α-cristobalite SiO2(101) surface with a single-silanol density of 4.9 nm⁻², reaction O-SiHCl2* + H2O → O-SiHCl(OH)* + HCl (co-reactant's ligand exchange; following O-H* + SiHCl3 → O-SiHCl2* + HCl; the grafted Si is bonded to one O of the surface), 1.63 nm² simulation cell by rev-vdW-DF2//r2SCAN+rVV10 (remark: r2SCAN+rVV10 missed its lab check on barriers; the saddle covers only part of the step) → activation energy from the adsorbed state 0.52 eV, relative energy of the transition state (zero = separated reactants) -0.12 eV, Ea,rev (from adsorbed products) 0.58 eV